Simulation summary

## copper dialuminide (I4/mcm, No. 140), Ag diffusion via vacancies, on Al's site, paired with a vacancy of Al
optB86b-vdW on r2SCAN geometries results
remark: not checked against measurements; activation energies built on it missed their lab check
barrier to migration parallel to the (110) plane: 0.77 eV
upper bound on the 3D migration barrier: 1.12 eV
highest transition-state energy among the impurity hops, referenced to the ground-state impurity–vacancy complex: 0.77 eV

## the gas-phase dissociative ionization e⁻ + AlEt2Cl → AlEtCl⁺ + C2H5 + 2 e⁻
ωB97M-V//ωB97X-D3(BJ) results
remark: not checked against measurements
0 K thermochemical threshold energy: 10.07 eV

## gas-phase reaction InCl2(OtBu) → InCl2 + OtBu
ωB97M(2)//PBE0-D3(BJ) results
remark: not checked against measurements
bond dissociation enthalpy at 298 K: 305.0 kJ mol⁻¹

## one Ge atom in Pd(111) (substitutional site, top surface layer)
RPBE on rescaled rev-vdW-DF2 geometries results
remark: the same calculation in rev-vdW-DF2 missed its lab check on pure metals
substitution energy E_sub (Ge on the Pd site, elemental solid reference states): -1.91 eV
segregation energy relative to the equivalent site 4.5 Å below the surface (negative if this site is favored): -0.29 eV

## Cu at the Σ9 (114)[1-10] symmetric tilt grain boundary in fcc Rh, substituting for Rh on the boundary plane, one solute atom per 1.23 nm²
r2SCAN results
remark: this method missed its lab check
E_seg relative to a substitutional site in bulk Rh (negative if bound): -0.23 eV

## reaction in which H2O2 in water oxidizes the silicon–germanium bond of the SiGe model cluster SiH(GeH3)(SiH3)-GeH3, 3 further explicit waters, etchant at 1 mol/L, multistep oxidation
PBE0-D3(BJ)/SMD//B3LYP-D4 results
remark: this method missed its lab check; in ωB97M-V/SMD it lies below a neighboring minimum, so is no barrier from that side
first transition-state Gibbs energy referenced to infinitely separated reactants (silicon–oxygen bond formation and 2 hydrogen transfers, 25 °C): 100.1 kJ mol⁻¹

## non-crystalline Al2O3 with 7.2 surface OH groups per square nanometer, reaction OH* + pyrrole → NC4H4* + H2O, 1.11 nm² cell
r2SCAN+rVV10 results
remark: one patch of a glass that a learned potential made; other bonds change too; the slab has a lower form
Bader atomic charge of the O atom taking part in the reaction, at the transition state: -1.31 e
Bader atomic charge of the N atom taking part in the reaction, at the transition state: -1.40 e
Bader atomic charge of the H atom taking part in the reaction, at the transition state: 0.58 e

## am-Ga2O3, O atom (bonded to 3 Ga; 3.98 Å from the defect) at an O vacancy holding one H (charge +1; as H on metal; the missing O was bonded to 3 Ga; nearest metals Ga at 1.7 Å, Ga at 2.0 Å, Ga at 2.0 Å, Ga at 2.9 Å and Ga at 3.1 Å)
r2SCAN results
remark: such values missed their lab check; a learned potential made the glass
¹⁷O QCC (C_Q): 7.42 MHz
electric field gradient asymmetry parameter: 0.39

## Si–Ge oxidation reaction between HO2⁻ and the Si(GeH3)2F–GeH3 molecular cluster model of SiGe in aqueous solution, 3 further explicit waters, etchant at 1 mol/L, multistep oxidation
ωB97M-V/SMD//B3LYP-D4 results
remark: this method missed its lab check; rough, as its top isn't a saddle; ωB97M-V's barriers for Ge and SiGe are far above those from measured etch rates
maximum Gibbs energy rise from the reactants or any on- or off-path minimum to a later transition state at 25 °C: 43.3 kJ mol⁻¹
log10 k (Eyring, per bond, k in s⁻¹, 25 °C, 1 M etchant): 5.2
log_10 of the per-bond second-order Eyring rate constant (M⁻¹ s⁻¹) at 25 °C in the dilute limit: 8.1

## the reaction SiHF3* → SiF3* + H* on Ni/Si-terminated NiSi(111)
RPBE//rev-vdW-DF2 results
remark: not checked against measurements
ΔE_rxn (species adsorbed separately): -1.02 eV

## gold vacancy at the aluminum/gold-terminated (10-1) face of AuAl in the P21/m structure, ideal cut, lowest-energy termination, cell with β = 92°
PBEsol + transition-state theory with r2SCAN vibrations results
remark: the same calculation in r2SCAN missed its lab check on pure metals' adatoms; a lower path may exist; this ideal face wouldn't be stable in equilibrium
log10 of the defect diffusivity along [010] in cm²/s at 300 °C: -6.1
log10 of the surface mass-transport diffusivity δD (cm³/s) at 100 °C along [010], stoichiometric crystal: -24.9
log10 of the surface mass-transport diffusivity δD (cm³/s) at 300 °C along [010], stoichiometric crystal: -19.9
log10 of the surface mass-transport diffusivity δD (cm³/s) at 400 °C along [010], stoichiometric crystal: -18.5

## Si (Fd-3m), ordered alloy with As on 1 of 32 Si sites, neutral Si31As cell of symmetry I-43m, in tension along [111], other stresses relaxed
r2SCAN results
remark: run without spin, though a magnetic state lies lower at the highest stress; on a coarse k-mesh that may miss the band edges
band gap at the r2SCAN peak stress (highest occupied to lowest unoccupied level, zero if the solute adds carriers): 0.00 eV

## wurtzite-structure Al0.67Sc0.33N with 8.33% of its cation sites occupied by B, (0001) film at 0% biaxial strain, one quasi-random Al28Sc16B4N48 cell, uniform polarization reversal through the layered hexagonal structure
r2SCAN results
remark: not checked against measurements
ferroelectric switching barrier: 213.2 meV per formula unit
energy difference between the reversed and initial states at fixed dopant positions: 23.0 meV per formula unit

## the aqueous equilibrium [AuCl(H2O)3]²⁺ ⇌ [AuCl(OH)(H2O)2]⁺ + H⁺
DLPNO-CCSD(T)/CBS//B3LYP-D4 plus ωB97M-V/SMD solvation with no outer waters and a literature proton hydration energy results
remark: the same calculation in ωB97M-V/SMD missed its lab check; the method's mean absolute error on like measurements is 4.4 log units
acid dissociation constant (pKa) at 25 °C: -15.3

## YAl3N4 (yttrium aluminum nitride) (Cm, No. 8), Co in an interstitial position (Co(i)), an ordered alloy
r2SCAN with HSE06 band edges results
remark: a lower state may be missing; a further charge may be stable
q_max (stable charge states): 3 e
q_min (lowest stable charge state): -1 e

## short-circuited VN(111)/Hf0.5Zr0.5O2(001)/VN(111) capacitor with a polar Pca2_1 film and N-terminated electrodes, 8 cation planes thick, ordered alloy, rock-salt VN strained to fit the film, abrupt single-domain model, polarization counted from cubic fluorite
r2SCAN+rVV10 results
remark: not checked against measurements
lower principal epitaxial strain of the electrode on the film (tensile positive): 4.3 %
first principal strain ε1 of the electrode lattice-matched to the film (tension positive): 4.5 %

## ZrC (Fm-3m), cleavage on the (211) plane, a cut that shares one atomic plane's atoms between the two sides, with C outermost on one side and Zr on the other
RPBE on rescaled r2SCAN geometries results
remark: not checked against measurements; this cut was chosen for its relaxed work, and a flat one may break fewer bonds
rigid decohesion energy (sum over both surfaces, no relaxation): 8.08 J/m2
critical stress σc for rigid cleavage, estimated at the r²SCAN peak-stress opening: 47.5 GPa

## SiCl3F/CoSi(100) with mixed Co/Si termination
RPBE//rev-vdW-DF2 results
remark: the same calculation in rev-vdW-DF2 missed its lab check
binding energy to the surface (negative if bound): 0.27 eV
reaction energy of formation from gaseous HF, SiH4, HCl and H2: -2.95 eV

## amorphous VN, without spin, neighbours within 0.45 Å of the summed covalent radii
r2SCAN results
remark: a learned potential made the glass
mean number of V neighbors around N: 4.97
mean number of N neighbors around V: 4.97
N_V-V (mean coordination number): 9.50

## tetragonal P42/nmc ZrO2 with Y substituting 3.12% of the cation sites and F substituting 1.56% of the anion sites, stress-free, one quasi-random Zr31YO63F cell
r2SCAN+rVV10 results
effective CN of F: 3.4
d_mean(F), bond length: 2.273 Å

## OH-passivated 4H-SiC(0001) (one Si–OH bond per topmost Si), reaction O-H* + MoO2Cl2 → O-MoO2Cl* + HCl, 0.98 nm² cell
optB88-vdW//r2SCAN+rVV10 results
remark: not checked against measurements; on the hexagonally stacked one of this polytype's two terraces
E(adsorbed products) − E(separated reactants): -0.66 eV
overall energy change of reaction from isolated reactants to isolated products: -0.30 eV
gaseous product desorption energy: 0.36 eV

## gas-phase reaction SnH3(SiMe3) → SnH3 + SiMe3
ωB97M-V//PBE0-D3(BJ) results
bond dissociation enthalpy at 298 K: 289.5 kJ mol⁻¹
ΔG (298 K, 1 bar): 241 kJ mol⁻¹
ΔG (500 K, 1 bar): 207 kJ mol⁻¹
ΔG (700 K, 1 bar): 174 kJ mol⁻¹

## gas-phase reaction Al(CH3CH(CH3)O)(CH3)2 + cyclo[NHSiH2NHSiH2] → Al(NHSiH2NHSiH2CH3)(CH3CH(CH3)O)(CH3), second reactant: a molecular model of a silazane ring of two Si; surface modeled: silicon nitride
transition-state theory with Eckart tunneling on ωB97M-V//ωB97X-D3(BJ) results
remark: not checked against measurements; a structure keeps a stray imaginary mode; overstated, as the saddle lies below the reactants
log₁₀ reaction probability per collision (100 °C, high-pressure limit): -4.5
log₁₀ reaction probability per collision (200 °C, high-pressure limit): -5.1
log₁₀ reaction probability per collision (300 °C, high-pressure limit): -5.5
log₁₀ reaction probability per collision (400 °C, high-pressure limit): -5.7

## a-InGaZnO (In:Ga:Zn = 4:1:1), Ga atom (bonded to 5 O at 1.83 to 2.08 Å), defect-free, quenched sample 3
r2SCAN results
remark: such values missed their lab check; a learned potential made the glass
gallium-71 quadrupolar coupling C_Q: 13.0 MHz
electric field gradient asymmetry parameter: 0.48

## a-InGaZnO (In:Ga:Zn = 10:1:1), 11 O atoms (those within 4 Å of the defect) at interstitial H (charge -1; as H on metal; nearest metals In at 1.8 Å, In at 2.0 Å, Ga at 3.2 Å, In at 3.3 Å and Zn at 3.5 Å)
r2SCAN results
remark: not checked against measurements; a learned potential made the glass; usually not the lowest form at this charge; without the cell's charged background, about 0.2 eV higher per unit of positive charge
initial-state contribution to the mean oxygen 1s binding-energy shift from the same atoms in the absence of the defect: -0.17 eV

## H at the Ir/TaN coincidence phase boundary, (111) plane of Ir against the N-terminated (0001) plane of WC-type TaN, one solute atom per 1.02 nm², matched at 16:13 surface cells, rotated by 13.9°, TaN strained by 2.7% and 2.7%
PBEsol results
remark: not checked against measurements; an idealized interface, with no sites tried inside the TaN
lowest segregation energy, referenced to an interstitial site in bulk Ir (negative values favour segregation): -1.13 eV

## gas-phase reaction MoO2Br2 + Si(OH)(OSiH3)3 → MoO2(OSi(OSiH3)3)Br + HBr, second reactant: a molecular model of a lone silanol; surface modeled: silica
ωB97M-V//ωB97X-D3(BJ) results
Eckart-barrier tunneling enhancement factor at the highest saddle point at 100 °C: 1.3
Eckart-barrier tunneling enhancement factor at the highest saddle point at 200 °C: 1.2
Eckart-barrier tunneling enhancement factor at the highest saddle point at 300 °C: 1.1
Eckart-barrier tunneling enhancement factor at the highest saddle point at 400 °C: 1.1

## the reaction Ti(CH3)2Cp2* + H* → Ti(CH3)2(Cp)* + CpH* on Al-terminated Al3Ti(110)
rev-vdW-DF2 results
remark: this method puts whole depositions too far uphill
ΔE_rxn (species adsorbed separately): -0.27 eV

## MoO2F2* + Si* -> MoO2F* + SiF* on Mo (110)
rev-vdW-DF2 results
dTS(Mo-F), breaking bond: 1.99 Å
F-Si separation at the saddle point for the nascent bond: 2.29 Å
ν_imag of the transition state (magnitude, slab frozen): 154 1/cm
net adsorbate charge at the transition state from Bader analysis: -1.94 e
ΔZPE‡ (forward): -0.02 eV

## OH-terminated α-quartz SiO2(0001) (9.7 geminal silanols/nm²), etch step (*O)SiF3 + HF(g) + H2O(g) → *OH + H2O(g) + SiF4(g) (HF breaking the last Si-O back bond, with H2O as the proton's relay; once the site has reacted with 1 HF), 1.44 nm² cell
HSE06-D3(BJ)//r2SCAN+rVV10 results
remark: not checked against measurements
E_ads of both molecules together before reaction (negative if bound): -1.10 eV
ΔEr from isolated reactants to desorbed products: -0.24 eV
reaction energy before product desorption, relative to the separated reactants: -0.60 eV
desorption energy (E_des) of both product molecules: 0.36 eV

## single Mo adatom on the Co(0001) surface whose outermost layer is one-quarter Al
r2SCAN+rVV10 results
remark: not checked against measurements; the added element's arrangement is assumed
minimum activation energy for surface diffusion by hopping: 0.743 eV

## zinc blende Si0.5Ge0.5, S dopant on a Si site (SSi), an ordered alloy, charge +2, atom: S with 4 Ge at 2.50 to 2.52 Å, part of the defect
r2SCAN ΔSCF results
remark: such values missed their lab check, which had only other elements; one k-point can split like atoms by about 0.3 eV
S 2p initial-state CLS vs. S_Si (q = 0): 1.27 eV